additional O atom in a-Cu50Ta50, ensemble average over cells by r2SCAN on a learned potential's geometries (remark: a learned potential made the glass) → mean hop length along the easiest endless path 1.5 Å